Calculated properties

[HSE (33% exact exchange)] SnS doped to 10^18 cm⁻³ with sodium, grown at 685 °C in 10^−2.5 bar of hydrogen with the anion chemical potential a fraction 1 of the way from the anion-poor to the anion-rich limit, and subsequently annealed at 275 °C (remark: hydrogen from H2 or its compound with the anion, whichever gives it the lower chemical potential): acceptor level EA = 0.00140 eV
[VASP (PBEsol with hybrid band edges)] 880 °C-grown GaN + 30% AlN alloy (anion share 1, Mg dopant at 10^15.5 atoms/cm³): acceptor level EA = 0.736 eV